{"compound": "rhombohedral TiTa2Nb3C3", "space_group": "R3, rhombohedral", "method": "MACE-MPA-0 (machine-learned potential)", "remark": "without LO-TO splitting", "highest phonon wavenumber at q = 0 (without LO–TO splitting) [cm⁻¹]": 621}
{"compound": "monoclinic Cd3ZnSe3Te", "space_group": "Cm, monoclinic", "system": "pressure: 1.5 GPa", "method": "r2SCAN", "remark": "without LO-TO splitting", "highest phonon wavenumber at q = 0 (without LO–TO splitting) [cm⁻¹]": 203}